First-principles data

tetragonal Ba₄PbO₅ (I4/m, No. 87) | MACE-MPA-0 (machine-learned potential) | heat of formation: -2.3 eV atom⁻¹
LaAg5 (F-43m) | PET-OMAD-S (machine-learned potential) | Hill shear modulus: 29.39 GPa | Young's modulus (Voigt–Reuss–Hill average): 79.13 GPa | C11: 117.1 GPa | C12: 70.11 GPa | C44: 34.14 GPa | Poisson's ratio from the Hill-averaged bulk and shear moduli: 0.346
Cu3Ga3SiSe8 (P-4) | PBEsol | heat of formation: -0.4 eV atom⁻¹
tetragonal InAlPSb (P4̄m2, No. 115) | r2SCAN | volume: 27 Å³/atom
hexagonal ScGaO₃ (P6₃/mmc, No. 194) | LDA | orientationally averaged effective hole mass (harmonic average): 0.632 m_0
orthorhombic TaAu₂ (Immm, No. 71) | EAM (force field) (remark: doubtful: it relaxed to a cell whose proportions differ from the given one's by over 8%; without LO-TO splitting) | highest-frequency Γ mode without LO–TO splitting: 101 1/cm
TiAl3-type VPd₃ | PBEsol | heat of formation: -0.3 eV atom⁻¹
hexagonal PdSe (P6₃/mmc, No. 194) | r2SCAN+rVV10 | calculated E_gap: 0.0 eV; vs lab value: PdSe (B34, P42/m): band gap = 0.2 eV (polycrystal, thermal gap, n-type)
C12H4N2Te2 (P-1) | HISS | calculated E_gap: 1.2 eV
trigonal GeZnSi₂O₆ (P3m1, No. 156) | PBEsol | near-Fermi-level density of states (DOS, window half-width ≈ 0.2 eV): 0.077 states/eV per atom
cubic Fr₂NiF₆ (Fm3̄m, No. 225), under biaxial strain of +0.75% in the (001) plane | PET-MAD-S 1.6 (machine-learned potential) | volume: 20 Å³/atom
CoIn6 (P4/mmm), -1% uniaxial strain along [100] | HSE06 | calculated E_gap: 0.0 eV
KTlGe2H6 (Pm) | PET-OMat-S (machine-learned potential) (remark: without LO-TO splitting) | highest-frequency Γ mode without LO–TO splitting: 1748 1/cm
rhombohedral Zn₃Al₄Ga (R3̄m, No. 166) | PBEsol | volume: 16 Å³/atom
Zr3TaMn8 (R3m), no spin | SOGGA (remark: doubtful: it includes the strain energy of another functional's geometry) | energy referenced to the solution from a ferromagnetic initial guess: 24.19 meV per Mn atom
Zr3TiC2Ga2 (P3m1) | SOGGA11 | volume: 17 Å³/atom
orthorhombic C₅H₃I₂N (Fmm2, No. 42), uniaxial strain ε = -0.75% along [100] | r2SCAN+D3(BJ) | calculated E_gap: 3.2 eV
rhombohedral Bi₃AsS₂Te₄ (R3m, No. 160) | PET-OMat-S+D3(BJ) (machine-learned potential) | volume: 29 Å³/atom
orthorhombic ScZr₄In (Cmmm, No. 65) | PET-MAD-S 1.6 (machine-learned potential) | heat of formation: -0.2 eV atom⁻¹
orthorhombic Mg₃SSeTe (Imm2, No. 44) | PBEsol | calculated direct gap E_g,dir: 1.991 eV
BaSr3O8 (Pmm2), +1.12% shear strain between [001] and [100] | DD-r2SCANH | reflectivity at 589 nm: 4.960 % | refractive index n (λ = 589 nm): 1.573 | imaginary part of the refractive index at 589 nm: 0.000 | refractive index n (λ = 193 nm): 1.753 | imaginary part of the refractive index at 193 nm: 0.005
orthorhombic CuSnZn₂O₄ (Imm2, No. 44) | TASK | near-Fermi-level density of states (DOS, window half-width ≈ 0.2 eV): 0.221 states/eV per atom
tetragonal BaWO₄, initially C2/c | r2SCAN50 (remark: doubtful: it includes the strain energy of another functional's geometry) | relative energy vs. the I41/a polymorph: -0.010 meV/atom
orthorhombic Zn₆SSe₂Te₃ (Pmm2, No. 25) | HSE06 | cell parameter a: 4.165 Å | unit-cell parameter b: 12.50 Å | cell parameter along the c axis: 5.858 Å | theoretical density: 5.253 g/cc | mean distance to the closest neighbouring atom: 2.497 Å
cubic Ni₂GaS₄ (Fd3̄m, No. 227) | PBEsol | minimum optical phonon frequency ω_min at the Γ point (imaginary modes negative): 100.3 1/cm
2Ha-TaSe₂, uniaxial strain ε = +1.2% along [11̄00] | HSE06+D3(BJ) | near-Fermi-level density of states (DOS, window half-width ≈ 0.2 eV): 0.644 states/eV per atom | strain energy: 1.434 meV/atom | tension-positive uniaxial stress: 1.912 GPa
monoclinic C₆H₈Cl₂N₂Pd (P2/c, No. 13), under biaxial strain of +1% in the (010) plane | r2SCAN+rVV10 | calculated direct gap E_g,dir: 1.683 eV
orthorhombic W₂Mo₃Ni (Pmmm, No. 47) | r2SCAN | heat of formation: 0.4 eV atom⁻¹
tetragonal TiIr₂Al₅ (I4/mmm, No. 139) | PBEsol | compression modulus: 148 GPa
monoclinic C₄H₁₄Cl₂CoN₂O₆ (P2₁/c, No. 14) | PET-OMat-S (machine-learned potential) | minimum optical phonon frequency ω_min at the Γ point (imaginary modes negative): 49.69 1/cm
rhombohedral Pb₂ScBiO₆ (R3̄, No. 148), +1.5% strain along [0001], no Poisson relaxation | r2SCAN | average electron effective mass: 0.56 m_0
orthorhombic Bi₂Te₃ (Fmm2, No. 42) | HSE06+D3(BJ) | calculated direct gap E_g,dir: 0.790 eV; vs lab value: Bi2Te3 (R-3m): smallest direct gap = 0.18 eV